Calculated properties

Cu<sub>2</sub>(O<sub>2</sub>)(SeO<sub>4</sub>) [P2/c] was studied in r2SCAN+rVV10, where its formation energy equals -0.58 eV/atom.
Within r2SCAN+rVV10, IrSF [Pnma] is found to have a formation energy of -0.94 eV/atom.
SrCrCoPdP3 [C2/m] was studied in r2SCAN meta-GGA, where its formation energy equals -0.67 eV/atom.
FeSc<sub>3</sub>O<sub>6</sub> [Ia-3] was studied in HSE06 hybrid DFT, where its formation energy equals -3.21 eV/atom.
TaVGe<sub>2</sub> [Immm] was studied in r2SCAN meta-GGA, where its formation energy equals -0.25 eV/atom.
AuV<sub>3</sub>O<sub>6</sub> [Cmc2<sub>1</sub>] was studied in r2SCAN+U, where its formation energy equals -2.18 eV/atom.
Within r2SCAN+rVV10, Mo<sub>2</sub>SiO<sub>7</sub> [P2] is found to have a formation energy of -2.36 eV/atom.
Within r2SCAN meta-GGA, CuGeC [P3] is found to have a formation energy of 0.07 eV/atom.